Calculated properties

RPBE//r²SCAN+rVV10 gives the reaction O-Hf(MeCp)2(OMe)* + NH3 → O-Hf(MeCp)2(NH2)* + MeOH (co-reactant's ligand exchange; following O-H* + Hf(MeCp)2Me(OMe) → O-Hf(MeCp)2(OMe)* + CH4; the grafted Hf is bonded to one O of the surface) on α-cristobalite SiO2(101) with 4.9 single silanols per nm² (1.63 nm² cell) (remark: not checked against measurements) an adsorption energy before reaction (negative if bound) of -0.14 eV, a reaction energy (from the separated reactants to the separated products) of 0.52 eV, a reaction energy (from the separated reactants to the separated products, at the best site found) of 0.34 eV, a reaction energy (from the separated reactants to the adsorbed products, before desorption) of 0.38 eV and a desorption energy of the gaseous product of 0.15 eV.